Calculated properties

## Pt3Al (P4/mbm), Na substituting for Al, 1 in 8
r2SCAN meta-GGA results
energy of substitution: 2.83 eV

## NbAu4Ag (P4/mmm), (110) surface, 4.1 Å slab
DFT-LDA results
remark: doubtful: it includes the strain energy of another functional's geometry
surface formation energy: 1.80 J/m^2

## RbGaBr6 (P1), substitutional Cl impurity at the Br site (site 1 of 6), with 8.33% chlorine
HISS results
computed largest gap near EF: 3.975 eV
computed highest occupied to lowest unoccupied eigenvalue gap: 3.975 eV

## NiCuAl3 (R3m), neutral Al vacancy defect (next to 6 Al, 3 Cu and 3 Ni), calculated in a cell of 35 atoms
HSE06 hybrid DFT results
density of states within about 0.4 eV of the Fermi energy: 0.285 states/eV per atom

## Ge2C (I-4m2), (100) surface, 7.0 Å film
HSE06 hybrid DFT results
computed E_gap: 0.00 eV

## ZnAl3, (110) film, about 8 Å thick ({100} on the underlying cubic axes), with Ga for the outermost Al
rev-vdW-DF2 results
computed E_gap: 0.00 eV

## NpCl3 (P6_3/m)
r2SCAN meta-GGA results
highest spin moment of any atom: 3.952 Bohr magnetons

## La3Ni3Ge2 (Cmcm)
r2SCAN+rVV10 results
density of states within about 0.4 eV of the Fermi energy: 0.749 states/eV per atom

## CaCr2HfO6 (R3), neutral Cr vacancy defect (site 2 of 2), calculated in a cell of 40 atoms
WC results
total spin moment per cell: 0.000 Bohr magnetons
highest spin moment of any atom: 2.636 Bohr magnetons

## Sr2ScIr4Ge3 (P-4m2), substitutional Sb impurity at the Ge site (4-fold site), 1 out of 12
DFT (PBEsol) results
density of states within about 0.4 eV of the Fermi energy: 0.381 states/eV per atom

## CaNi4Sn2 (I4/mcm), (101) surface, 10.9 Å slab
r2SCAN+rVV10+SOC results
remark: doubtful: it includes the strain energy of another functional's geometry
surface formation energy: 1.58 J/m^2

## SrCaSi (P31m), neutral Sr on the Ca site, calculated in a cell of 27 atoms
DFT (PBEsol) results
computed highest occupied to lowest unoccupied eigenvalue gap: 0.000 eV

## CsTaP2O8 (C2/m), substitutional N impurity at the O site (site 2 of 3), 1 out of 24
HSE06 hybrid DFT results
remark: doubtful: it includes the strain energy of another functional's geometry
energy of substitution: 5.50 eV

## IrCo (P-3m1), (10-10) surface, 4.6 Å slab
HSE06 hybrid DFT results
remark: doubtful: it includes the strain energy of another functional's geometry
surface formation energy: 2.29 J/m^2

## BaPd5Au7 (C2), neutral Au vacancy (next to 8 Au, 1 Ba and 5 Pd), 26-atom cell
HSE06 hybrid DFT results
density of states within about 0.4 eV of the Fermi energy: 0.330 states/eV per atom

## BaAl2Sn2 (I4/mmm), (100) surface, 7.0 Å film
DFT (PBEsol) results
remark: doubtful
density of states within about 0.2 eV of the Fermi energy: 0.423 states/eV per atom

## Cs4TlBi3 (Pmm2)
r2SCAN+SOC results
density of states within about 0.4 eV of the Fermi energy: 0.413 states/eV per atom

## BaAg2Ga3 (P6/mmm)
HSE06 hybrid DFT results
density of states within about 0.4 eV of the Fermi energy: 0.339 states/eV per atom
Voigt–Reuss–Hill shear modulus: 31.04 GPa
VRH Young's modulus: 78.70 GPa
C11: 87.44 GPa
C12: 38.25 GPa
C13: 35.66 GPa

## Mg2LaPd2 (I4/mmm), (100) surface, 10.3 Å slab
rVV10 results
computed E_gap: 0.00 eV

## Sc8As3PSe4 (R-3m), substitutional B impurity at the Se site (site 1 of 2), 1 out of 8
r2SCAN meta-GGA results
lattice parameter a: 7.676 angstrom
c-axis length: 18.79 angstrom
average bond length at the dopant site (6 nearest neighbors): 2.501 angstrom
volume change per atom: -1.547 %

## Bi4S3Se3 (Pmc21)
HSE06 hybrid DFT results
computed minimum direct band gap: 1.648 eV

## Ag3TeS3 (P2_1/m), substitutional P impurity at the S site (site 3 of 3), 1 out of 12
BEEF-vdW results
density of states within about 0.4 eV of the Fermi energy: 0.208 states/eV per atom

## TaCoCuAl (F-43m), (110) surface, 6.3 Å slab
r2SCAN+rVV10 results
work function Φ: 4.70 eV

## ZrTi2Nb3Ni9 (P1)
DFT (PBEsol) results
computed E_gap: 0.00 eV

## TiTa2Nb2 (C2/m)
SG4 results
density of states within about 0.2 eV of the Fermi energy: 1.543 states/eV per atom

## Sc4V3FeO12 (P-1)
HSE06 hybrid DFT results
magnetic moment per atom: 0.55 Bohr magnetons per atom

## V2RhGa (I4/mmm), substitutional In impurity at the Ga site, 1 out of 8
TASK results
density of states within about 0.4 eV of the Fermi energy: 0.624 states/eV per atom

## chalcopyrite CdSiAs2, substitutional Se impurity at the Cd site, 1 out of 10
MS0 results
remark: doubtful: it includes the strain energy of another functional's geometry
energy of substitution: 1.90 eV

## Hg5ZnS6 (P3m1), neutral S vacancy defect (site 6 of 6), vs. pure elements, 36 atoms/cell
AM05 results
remark: doubtful: it includes the strain energy of another functional's geometry
formation enthalpy: 1.91 eV

## NbPd6Zn (P4/mmm), neutral Pd vacancy defect (next to 4 Nb and 8 Pd), vs. pure elements, 32 atoms/cell
DFT (PBEsol) results
formation enthalpy: 2.12 eV

## ordered Cs0.4Li0.6At (C2/m), (010) surface, 9.6 Å slab
HSE06 hybrid DFT results
surface formation energy: 0.09 J/m^2

## MgCoGe (P4/nmm), (100) surface, 9.6 Å slab
DFT (PBEsol) results
surface formation energy: 1.52 J/m^2